With DD-r²SCAN, we obtain for the Zn_Si–Sn_Si pair in Si (most favourable atomic arrangement for each defect charge) (remark: the spin is unsure) a lowest eigenvalue of the elastic dipole tensor in charge state 0 (positive for lattice expansion) of -3.3 eV, an intermediate eigenvalue of the elastic dipole tensor in charge state 0 (positive for lattice expansion) of 12.9 eV and a largest eigenvalue of the defect force-dipole tensor at charge 0 (positive when the defect expands the lattice) of 12.9 eV.